DFT results

1. solid Mo(C16H20)H2 (C16H20 has SMILES CC(C)(c1ccc[cH-]1)C(C)(C)c1ccc[cH-]1), molecular crystal, SG C2/c, 4 f.u./primitive cell: rev-vdW-DF2 mean r(Mo–C) 2.286 angstrom, closest approach of carbon and hydrogen atoms in different molecules 2.80 angstrom, intermolecular d$_{min}$(H···H) 2.26 angstrom, intermolecular d$_{min}$(C···C) 3.45 angstrom, closest approach of molybdenum and carbon atoms in different molecules 4.30 angstrom
2. monolayer α-In$_{2}$Se$_{3}$ (tetrahedral side up) sliding over monolayer α-In$_{2}$Se$_{3}$ (tetrahedral side down) from the AbBcA BaCcB to the AbBcA CbAaC configuration, P$_{⊥}$ = 1 GPa, sites bottom → top, anions uppercase: r2SCAN+rVV10 (remark: not checked against measurements) magnitude of the electrostatic potential step across a lone α-In2Se3 layer on this lattice 1.364 V, 2D stiffness coefficient C11 of a single layer 75.8 N/m, 2D stiffness coefficient C12 of a single layer 30.2 N/m
3. hydroxylated ZrO$_{2}$($\bar{1}$11) in the monoclinic phase, with 4.5 bridging OH/nm², tricarbonyl(trimethylenemethane)ruthenium adsorbed on a full inhibitor layer of aniline (bound by aniline + OH* → C6H6N* + H2O; 2.3 per nm²), lateral cell area 1.33 nm², under 10 Pa of gas: transition-state theory on rev-vdW-DF2//r2SCAN+rVV10 (remark: not checked against measurements; with estimated vibrations) log10(θ) at adsorption-desorption equilibrium for the intact molecule, 250 °C, reactions ignored -6.7
4. InGaZnO$_{4}$ in the amorphous state, O atom (bonded to 2 In, 1 Ga and 1 Zn; 2.84 Å from the defect) at an O vacancy holding one H (charge -1; as H on metal; the missing O was bonded to 3 In and 1 Zn; nearest metals In at 2.1 Å, Zn at 2.3 Å, In at 2.5 Å, In at 2.8 Å and Ga at 3.0 Å): r2SCAN (remark: not checked against measurements; a learned potential made the glass; it may ionize in a larger cell; metals trap two of the electrons, and in HSE06 such forms are almost never as stable as charge +1; includes a lasting rearrangement of the glass; without the cell's charged background, about 0.2 eV higher per unit of positive charge; with the core hole its sign may differ) initial-state chemical shift of the O 1s binding energy from its mean in the defect-free film 0.52 eV, initial-state O 1s core-level shift (CLS) from the same atom's binding energy in the pristine structure 0.04 eV